First-principles data

Crystal, Symmetry, Case, Functional, Remark, Result
VAsO4 (110) surface, No. 63, -, r²SCAN, -, ionization potential 4.83 eV
Ni26Bi15S16 (nickel bismuth sulfide), No. 6, (010) slab, RPBE, relaxed again to a volume 11% larger than its try's, adsorption energy of H by RPBE 0.03 eV
AgY3SiSe7, No. 146, -, r2SCAN+rVV10, -, energy of formation -1.41 eV per atom
BaSrIr intermetallic, No. 11, (20-1) slab, r2SCAN+rVV10, -, surface energy 0.39 J/m²
InCs2BTe5, No. 7, -, r2SCAN+rVV10, -, net moment 0.00 μB per atom
Nb4Mo14Ru2B20H, P1, no spin, r²SCAN, -, volume 10.3 Å³ per atom
Y4RhSe3, Cmmm, (201) surface, r²SCAN, -, work function 3.05 eV
Co3CaAs8O16, No. 10, -, r²SCAN, -, shear modulus 24 GPa; Young's modulus 63 GPa
Mg12Zn3InSe16, R3m, (11-20) surface, r²SCAN, -, surface energy 0.47 J/m²
Pb2RaTeSe2, No. 164, -, r2SCAN+rVV10, -, energy of formation -1.11 eV per atom
Bi2SF4, No. 12, -, r2SCAN+rVV10, -, density 7.74 g/cm³; energy above competing phases 56 meV/atom; cohesive energy 3.76 eV/atom
Ag2GaO4, I41/amd, -, r²SCAN, -, density 6.33 g/cm³; energy above competing phases 182 meV/atom; cohesive energy 3.53 eV/atom; states at Fermi level 0.39 per eV per atom
TiLiKSiO5, No. 129, -, r²SCAN, -, energy of formation -2.86 eV per atom
Zn2PtO4 (zinc platinum oxide), No. 8, -, BEEF-vdW, -, energy of formation -1.03 eV per atom
Bi19RhMg19Sr2LiNa18, No. 1, -, r2SCAN+rVV10, the magnetic order is undecided, largest atomic moment 0.08 μB; magnetisation 0.01 T; size of the spin polarisation at Fermi level 79 %
YNiGa3Ge (yttrium nickel gallium germanide), No. 107, -, r²SCAN, -, volume 17.3 Å³ per atom